First-principles data

## amorphous Ga-Zn oxide (Ga:Zn = 5:1), Ga atom (bonded to 4 O; 2.92 Å from the defect) at interstitial H (charge -1; as H on metal; nearest metals Ga at 1.6 Å, Ga at 2.3 Å, Ga at 2.8 Å, Ga at 2.9 Å and Zn at 3.0 Å)
HSE06 on r2SCAN geometries results
remark: such values missed their lab check; a learned potential made the glass; usually not the lowest form at this charge
quadrupole coupling C_Q of ⁷¹Ga: -12.0 MHz

## zero-bias MIM junction of FE Hf0.5Zr0.5O2(001) (Pca2_1) with W(110) on both sides, 8 cation planes thick, ordered alloy, bcc W strained to fit the film, abrupt single-domain model, polarization counted from cubic fluorite, with Sc in place of all the outermost cations and 1/2 O removed for each outermost cation at its top interface, polarized toward the top interface, planes counted from the interface that the polarization points away from
r2SCAN+rVV10 results
remark: not checked against measurements; the film became distorted at an interface
density of states at the Fermi level in cation plane 1: 0.14 per eV per cation
density of states at the Fermi level in cation plane 2: 0.0090 per eV per cation
density of states at the Fermi level in cation plane 3: 0.00054 per eV per cation
density of states at the Fermi level in cation plane 4: 5.9e-05 per eV per cation
density of states at the Fermi level in cation plane 5: 0.00010 per eV per cation
density of states at the Fermi level in cation plane 6: 0.0017 per eV per cation

## single H substituting for one O in amorphous In–Nb oxide of composition In:Nb = 5:1, per-site values, averaged
hybrid DFT (HSE06) results
remark: a learned potential made the glass; not checked against measurements; leaves out levels buried in the valence band, so may be too shallow; some of its traps are shallow in r2SCAN, and may ionise in a larger cell
filled Kohn-Sham defect level relative to the conduction band minimum (charge -1): -0.87 eV

## bare W(110) slab, F atom (bonded to 2 W of the surface; one of 3 alike) of the adsorbed product of the step WF4* → WF3* + F* (earlier: WF6 dissociates at its bond to F, then the fragment gives F to the face), at a coverage of 0.88/nm²
RPBE ΔSCF on r2SCAN+rVV10 geometries results
remark: its lab check passed, but had no case like this; the product may have lower forms
core-level F 1s binding energy (from the Fermi level, calibrated to one measured line): 684.42 eV

## reaction Mo((CH3)3CN)2(N(CH3)2)2* + H* → Mo((CH3)3CN)2(N(CH3)2)* + HN(CH3)2* on Mo/Si-terminated tetragonal MoSi2(110)
harmonic transition-state theory on rev-vdW-DF2 results
remark: this method missed its lab check on barriers
log10 of the forward rate constant in s⁻¹ (200 °C, per site at unit coverages): 2.7
log10 of the forward rate constant in s⁻¹ (300 °C, per site at unit coverages): 4.8
log10 of the forward rate constant in s⁻¹ (400 °C, per site at unit coverages): 6.2
log10 of the backward rate constant in s⁻¹ (300 °C, per site at unit coverages): -6.2

## GaN (gallium(III) nitride), nearest-neighbor Sc_Ga–B_Ga pair, charge 0, Cs symmetry, atom: the defect's B, with 4 N as neighbours
DFT (r2SCAN) results
on-site force constant (stiffest axis, with all other atoms held): 18.6 eV/Å²
on-site force constant (middle axis, with all other atoms held): 16.9 eV/Å²
on-site force constant (softest axis, with all other atoms held): 12.0 eV/Å²

## h-BN in P63/mmc, O on N's site next to Si on B's site, at the measured lattice, charge +1, spin 1/2, about Cs symmetry, nucleus: B with 3 N at 1.44 to 1.45 Å, 3.21 Å from the atom with the most spin, mean of 2 alike
r2SCAN on HSE06 geometries results
quadrupole coupling eQVzz/h of ¹¹B: 3.73 MHz
net spin on the atom (in its Voronoi cell): 0.006 electrons

## CH3CH2CH2CH3* dissociation to CH3CH2CH2CH2* + H* over Si-terminated HfSi(210) (lattice constants b < c < a)
RPBE//rev-vdW-DF2 results
remark: not checked against measurements
reaction energy (each species adsorbed separately): 0.93 eV

## H2O(ads) → OH(ads) + H(ads) on Al-terminated D023-ZrAl3(110)
optB88-vdW//rev-vdW-DF2 results
remark: not checked against measurements
reaction energy (each species adsorbed separately): -1.44 eV

## solid Os(C5Me5)H5, crystal type: molecular, space group: P21212, formula units per primitive cell: 4
rev-vdW-DF2 results
density: 2.064 g/cm³
shortest lattice constant: 6.061 Å
middle lattice constant: 13.239 Å
longest lattice constant: 13.257 Å
lowest optical phonon wavenumber at Γ: 6 cm-1

## β-Ga2O3 in C2/m, Li on Ga's site next to Zr on Ga's site, charge +1, spin 1, on the Ga site with 4 O at a mean 1.84 Å and the Ga site with 6 O at a mean 2.00 Å, about C1 symmetry, nucleus: Ga with 4 O at 1.81 to 1.89 Å, 3.54 Å from the atom with the most spin
hybrid DFT (HSE06) results
net spin on the atom (in its Voronoi cell): -0.006 electrons
net s spin on the atom (in its PAW sphere): -0.005 electrons
net p spin on the atom (in its PAW sphere): -0.010 electrons
net d spin on the atom (in its PAW sphere): 0.005 electrons

## adsorbate-free Ir(111) surface, ordered monolayer of the alkyne C6H10 (R-C≡CH → RCC* + ½ H2, R = butyl), 3.93 × 10¹⁴ molecules/cm², 1 per cell
BEEF-vdW on rev-vdW-DF2 geometries results
remark: not checked against measurements; a thicker slab probably binds a little more strongly
reaction energy per molecule (from the uncoated surface and the gas, negative if favourable): -1.43 eV

## a single Cu adatom on Al(111) with Ni in a quarter of its top layer
RPBE results
remark: not checked against measurements; the adatom is only metastable, as it can enter the surface; the search for paths was incomplete; a lower route may have been missed; a lower site may have been missed; the adatom is metastable, as it's lower once it enters or rearranges the surface; the clean slab's structure differs between functionals; the added element's arrangement is assumed
hopping diffusion barrier in the easiest direction: 1.550 eV
hopping diffusion barrier in the second easiest direction: 1.550 eV

## a-Si:H with 10 at.% H (H12Si108 model), one Kr atom, at one cell's bottleneck, in a ring of 8 Si atoms, centred 2.17 Å from the nearest atom of the undisturbed glass, closest contact Kr to Si 2.82 Å
r2SCAN on r2SCAN+rVV10 geometries results
remark: not checked against measurements; a learned potential made the glass; bonds of the glass change; a lower path may be missing
barrier to permeation (highest point of the easiest path through the glass, relative to the free gas): 5.74 eV
barrier to diffusion (highest point of the easiest path through the glass, relative to the lowest site): 5.57 eV

## rutile stannic oxide, Ru_Sn, charge +1, spin 3/2, about D2h symmetry
PBEsol on HSE06 geometries results
net spin on all the O atoms: 1.05 electrons
net spin on all the Ru atoms: 1.89 electrons
net spin on all the Sn atoms: 0.06 electrons

## RhCp/Rh(100), slab cell with a surface area of 1.82 nm²
r2SCAN+rVV10//rev-vdW-DF2 results
remark: not checked against measurements; at best metastable in rev-vdW-DF2
mean formation energy per adsorbate (4.4 per nm², against Rh(s), CH4(g) and H2(g)): 5.39 eV